Computed values

| Compound | Space group | Functional | Remark | Result | observed |
|---|---|---|---|---|---|
| silicon(111)–tin interface | - | r2SCAN with HSE06 band edges | - | electron barrier 0.683 eV; hole barrier 0.436 eV | Sn on Si: Schottky barrier for electrons = 0.58 eV (100 to 200 K, n-type, polycrystalline contact, (111) and (100) faces, C-V) |
| Fm-3m HfC(100) on P4/mmm NbRu(101), fit 3 | - | r2SCAN+rVV10 | - | work of separation 3.41 J/m²; shortest distance across 2.13 Å; contact potential -0.216 eV | - |
| CaCdZrTiO6 | P42 | DFT-r2SCAN | - | formation energy -3.06 eV per atom | - |
| fluorite calcium fluoride (111) on top of rhombohedral yttrium oxyfluoride (0001) | - | r2SCAN+rVV10 | - | work of separation 1.23 J/m²; shortest distance across 2.31 Å; interface dipole -0.530 eV | - |
| cubic argon(100) on top of tetragonal palladium(II) selenide (001) | - | r2SCAN+rVV10 | - | work of separation 0.190 J/m²; shortest distance across 2.92 Å; interface dipole -0.418 eV | - |
| Ta$_{2}$N$_{3}$F | P2$_{1}$ | DFT-r2SCAN | - | net magnetic moment 0.00 μB per atom | - |
| AgNbO3/BaSnO3 on PrScO3(001) | - | a dielectric-dependent hybrid + SOC | - | hole barrier from the first layer into the second 1.28 eV; calculated first layer's gap 2.21 eV; calculated second layer's gap 3.55 eV | - |
| fcc copper(111) on top of hexagonal gallium nitride (0001)A, coincidence cell 3 | - | r2SCAN+rVV10 | this method failed a lab check: work of separation | work of separation 2.48 J/m² | - |
| P63/mmc Ti3AlC2(0001) on Pna21 ZnSiN2(010) | - | r2SCAN+rVV10 | - | shortest distance across 2.08 Å; interface dipole 0.690 eV | - |
| P63mc GaN(10-10) on Pnma YFeO3(110) | - | r2SCAN+rVV10 | - | work of separation 1.94 J/m²; shortest distance across 1.88 Å; interface dipole 0.359 eV | - |
| cubic titanium nitride (100) on top of cubic barium fluoride (110) | - | r2SCAN+rVV10 | - | shortest distance across 2.46 Å; interface dipole 1.88 eV | - |
| Pm-3m SrHg(110) on I41md NbP(101), fit 4 | - | r2SCAN+rVV10 | - | shortest distance across 2.57 Å; contact potential -2.67 eV | - |